Calculated properties

* tantalum disulphide (TaS₂), two-dimensional crystal: r2SCAN meta-GGA work function 6.1 eV
* VTe2, sheet: DFT-LDA work function 4.9 eV
* Sn2S3Te, sheet, on the lattice of W2S3Te: RPBE (remark: doubtful: the cells may differ in a second way, such as a distortion that only some of them made, so their differences needn't come from the stated change) work function 4.4 eV
* VNbS4, sheet: DFT (PBE) work function 5.9 eV
* LaCeTe₆, two-dimensional crystal, -0.5% equibiaxial in-plane strain: r2SCAN meta-GGA (remark: doubtful) work function 4.9 eV
* WTe2, sheet: HSE06 hybrid DFT (remark: doubtful: this k-mesh is coarse for a metal) work function 4.6 eV
* Hf4S4Te3Se, sheet: DFT-LDA work function 5.0 eV
* vanadium(IV) sulfide (VS₂), two-dimensional crystal, uniaxial strain εyy = -1.5%, y in-plane and ⊥ shortest lattice vector: DFT-LDA work function 6.1 eV
* GeSb2Se4, sheet, +2% uniaxial strain in its plane, at right angles to a shortest lattice vector, other dimensions held: DFT-LDA (remark: doubtful) work function 5.0 eV
* ZrPbS2Se2, sheet: HSE06 hybrid DFT (remark: doubtful: this k-mesh is coarse for a metal) work function 6.2 eV
* CdO, sheet: DFT (PBE) work function 4.4 eV
* CoPd5I2, sheet: DFT (PBE) work function 4.3 eV
* Sn₂Se₃Te, two-dimensional crystal: PBE+D3(BJ) (remark: doubtful) work function 5.2 eV
* TiSnS2Se2, sheet: PBEsol+SOC (remark: doubtful) work function 5.9 eV
* MoSSe, sheet: HSE06 hybrid DFT work function 4.5 eV
* hafnium(IV) telluride (HfTe₂), two-dimensional crystal: DFT (PBEsol) work function 4.7 eV
* Ti₂STe₂Se, two-dimensional crystal, -0.5% equibiaxial in-plane strain: HSE03 work function 4.8 eV
* TaSnS2Se2, sheet: MS2 (remark: doubtful) work function 5.2 eV
* Ti₃S₅Te, two-dimensional crystal: DFT (PBE) (remark: doubtful) work function 5.3 eV
* SnVHf₂S₈, two-dimensional crystal: DFT (PBEsol) work function 5.9 eV
* ReMoS₄, two-dimensional crystal, +1% equibiaxial in-plane strain: PBE+SOC work function 4.5 eV
* Nb₂TaS₆, two-dimensional crystal: DFT (PBE) work function 5.4 eV
* ZrPbPBr, sheet, +1.6% biaxial strain in its plane: DFT (PBEsol) work function 4.3 eV
* InSbTe₃, two-dimensional crystal: DFT (PBEsol) work function 5.1 eV